- CdCsSe3Y [Cmcm]: r2SCAN+rVV10 nearest neighbours (Cd–Se) 2.59 Å, nearest neighbours (Y–Se) 2.90 Å, nearest neighbours (Cs–Se) 3.60 Å
- As2MnNaTc [I-4m2]: DFT (r2SCAN) nearest neighbours (Mn–As) 2.46 Å, nearest neighbours (Tc–As) 2.46 Å, nearest neighbours (Na–As) 3.23 Å